Calculated properties

Si–N bond cleavage in the silicon oxynitride cluster model Si(OSiH₃)₂(NH₂)-NHSiH₃ by H₂PO₄⁻ in aqueous solution, 3 further explicit waters, etchant at 1 mol/L, an alternative to the lowest path found, associative path / ωB97M-V/C-PCM//B3LYP-D4 (remark: this method missed its lab check; ωB97M-V's Si-N barriers are far below those from measured etch rates) / Gibbs free energy barrier at 25 °C (largest rise from the reactants or any preceding minimum): 43.6 kJ mol⁻¹
the reaction SiH3CH3* → SiH2CH3* + H* on Ni/Si-terminated NiSi(111) precovered with 6.9 Cl per nm², 1.16 nm² cell / optB88-vdW//rev-vdW-DF2 (remark: not checked against measurements; the layer rearranges into a higher form than its reference, and a lower one may exist) / Δ_rE for separately adsorbed species: -0.11 eV
hexagonal BN, complex of substitutional carbon on the nitrogen site and antisite boron on the nitrogen sublattice, at the measured lattice, charge 0, spin 1/2, about C1 symmetry, nucleus: B with 1 N at 1.38 Å, 1 C at 1.50 Å and 1 B at 1.59 Å, 1.59 Å from the atom with the most spin / r2SCAN on HSE06 geometries / e²qQ/h for ¹¹B: -3.31 MHz / atomic spin population (Voronoi partitioning): 0.106 electrons
N(CH₃)₂-precovered Mo(321) (3.6 N(CH₃)₂ per nm²) with adsorbed CHOH, 1.11 nm² cell / RPBE//rev-vdW-DF2 (remark: the same calculation in rev-vdW-DF2 missed its lab check on clean surfaces; an adsorbed state may be short-lived) / formation energy taking CH₄(g), H₂O(g) and H₂(g) as reference states: 2.36 eV / coverage-induced change in adsorption energy from the clean surface (positive if weaker): 0.63 eV
OH-terminated bixbyite In₂O₃(111) with a bridging OH density of 3.4 nm⁻², surface O atom (bonded to 2 H and In; donating 2 H bonds to O; 0.9 Å above the adsorbate-free surface's top heavy atom) beside reacted HCOOH (split into CHO2 (on In) and H (on O)), coverage 0.56 per nm² / PBEsol ΔSCF on r2SCAN+rVV10 geometries (remark: other products may be lower) / E_B(O 1s) (adsorbate-free surface E_vac = 0, calibrated to one experimental line): 537.64 eV / O 1s relative binding energy (substrate line set to zero): 3.59 eV
gallium diffusion along the (101̄1)[12̄10] symmetric tilt grain boundary in hexagonal close-packed ruthenium / RPBE (remark: the same calculation in r2SCAN missed its lab check) / migration energy of the substitutional gallium–ruthenium vacancy complex along [12̄10]: 1.77 eV / migration energy of the substitutional gallium–ruthenium vacancy complex along [101̄2̄]: 2.40 eV
hydroxylated (1̄11) surface of monoclinic HfO₂ with 2.3 terminal and 2.3 bridging OH groups per nm², Hf atom (in C6H17HfN3; bonded to 3 N and C, and to 2 O of the surface) of the adsorbed product of the step O-Hf(NMe2)3* + O → O-Hf(NMe2)2(NMeCH2)* + OH (earlier: Hf(NMe2)4 binds at O-H and loses NMe2 as HNMe2), coverage 0.76 per nm² / HSE06 ΔSCF on r2SCAN+rVV10 geometries (remark: its lab check passed, but had no case like this; the product may have lower forms; less sure for a transition metal in a compound) / Hf 4f7/2 relative binding energy (substrate line set to zero): -0.74 eV
diamond-cubic Ge (Fd3̄m, No. 227), complex of a substitutional antimony atom and a substitutional sulfur atom, at the measured lattice, charge +1, atom: Ge with 1 S at 2.39 Å and 3 Ge at 2.44 to 2.47 Å, 2.4 Å from the defect / r2SCAN meta-GGA / ground-state Bader charge of Ge: 0.25 e / defect-induced change in the Bader charge on germanium: 0.25 e